{"formula": "oxygen-deficient wurtzite ZnO (2.08% of O sites vacant, no charge compensation)", "case": "fully relaxed Zn48O47 supercell, single-domain", "xc": "DFT-LDA", "remark": "not checked against measurements", "C11 [GPa]": 214, "C12 [GPa]": 131, "C13 [GPa]": 116, "C33 [GPa]": 232, "C44 [GPa]": 38}
{"formula": "pseudomorphic Pd on Ti(0001)", "case": "1 monolayer", "xc": "r2SCAN+rVV10", "remark": "the slab's magnetism may be an artefact", "WF [eV]": 4.11, "shortest distance between the first layer and substrate Ti atoms [angstrom]": 2.60, "magnitude of the Hirshfeld spin moment per top-layer atom [μ_B]": 0.00, "surface-layer d-band centre with respect to the Fermi level [eV]": -2.72}
{"formula": "breaking of the Ge-O bond in a cluster model of GeO2, Ge(OH)3-OGe(OH)3, on reaction with F⁻ in the aqueous phase", "case": "plus 3 explicit H2O, etchant conc. 1 M, proceeding associatively", "xc": "ωB97M-V/SMD//B3LYP-D4", "remark": "this method missed its lab check; the change with temperature is unreliable", "Gibbs free energy of activation ΔG‡ at 80 °C for the greatest climb from the reactants or any previously reached minimum [kJ/mol]": 64.5, "log10 k (Eyring, per bond, k in s⁻¹, 80 °C, 1 M etchant)": 3.3}
{"formula": "one F atom replacing one O atom in amorphous In-Ga oxide (In:Ga atomic ratio 1:5)", "case": "O site with O–Ga bonds of 1.87, 1.91 and 1.92 Å before defect formation, ε_F at the CBM, μ = ½E(F2) and ½E(O2)", "xc": "r2SCAN meta-GGA", "remark": "a learned potential made the glass; not checked against measurements; one site in one model; in a larger cell the conduction band may take its electrons; includes a lasting rearrangement of the glass", "formation energy of the defect in the -1 charge state [eV]": 1.25}
{"formula": "Si-I", "case": "Y(i), lowest formation energy configuration for each q", "xc": "r2SCAN meta-GGA", "triply degenerate eigenvalue of the elastic dipole tensor (q = +3, E_F = E_v, > 0 for dilatation of the crystal) [eV]": 17.2}
{"formula": "cubic SrTiO3", "sg": "Pm-3m, No. 221", "case": "H(i)", "xc": "r2SCAN with HSE06 band edges", "remark": "a lower state may be missing", "highest stable charge q [e]": 1, "lower end of the stable charge-state range [e]": 0.00}
{"formula": "O vacancy with 2 of its neighboring O swapped for 2 N, near the a-HfO2/a-In3GaZn2O8 interface", "case": "0.1 Å into the a-HfO2 from interface 1", "xc": "TASK", "remark": "one site in one model; the glass itself may hold the carrier; the defect moves or rebonds away from this site; includes a wider rearrangement of the stack; the same calculation in HSE06 missed its lab check", "(+3/0) charge transition level above the VBM of amorphous In3GaZn2O8 [eV]": 0.84}
{"formula": "gas-phase reaction ScCl3(NCMe) → ScCl3 + MeCN", "case": "NCMe: acetonitrile", "xc": "a collision-limit estimate on CCSD(T)//PBE0-D3(BJ)", "remark": "not checked against measurements", "upper-bound log10 k(p→∞) at 200 °C, with k in s⁻¹": 1.7, "upper-bound log10 k(p→∞) at 300 °C, with k in s⁻¹": 4.4, "upper-bound log10 k(p→∞) at 400 °C, with k in s⁻¹": 6.3}
{"formula": "low-density amorphous InGaZnO4 (4.75 g/cm³)", "case": "O atom (bonded to 2 In and 1 Ga; 3.57 Å from the defect) at an O vacancy holding two H (charge 0; as two H on metals; the missing O was bonded to 1 In, 1 Ga and 1 Zn; nearest metals Ga at 2.0 Å, Zn at 2.2 Å, In at 2.2 Å, Ga at 3.0 Å and Zn at 3.7 Å)", "xc": "r2SCAN meta-GGA", "remark": "such values missed their lab check; a learned potential made the glass", "¹⁷O QCC (C_Q) [MHz]": 5.54, "η_Q": 0.07}
{"formula": "acetic acid adsorbed on amorphous SiO2 with 4.1 Si-CH3 per nm²", "case": "adsorbed without dissociation, 0.69/nm²", "xc": "r2SCAN+rVV10", "remark": "one small patch, and a learned potential made the glass; at best metastable, as a reacted form is lower in r2SCAN+rVV10", "Bader net charge on the adsorbed molecule or its fragments [e]": -0.01, "E_vac(after adsorption) − E_vac(before adsorption) [eV]": -0.04}
{"formula": "atomic H adsorbed on Ru(0001), with a full layer of H in fcc hollows", "case": "adsorbate loading of 0.99 per nm²", "xc": "RPA@PBEsol//r2SCAN+rVV10", "remark": "not checked against measurements", "adsorption energy, defined as E(adsorbate/surface) − E(surface) − E(free adsorbate) [eV]": -1.98}
{"formula": "gaseous RhF(NH2)", "case": "name: amidofluororhodium", "xc": "ωB97X-D3(BJ)", "remark": "a ground state's spin is unsure", "internuclear separation R(Rh–F) [angstrom]": 1.884, "internuclear separation R(Rh–N) [angstrom]": 1.912, "angle between the Rh–F and Rh–N bonds [degrees]": 172}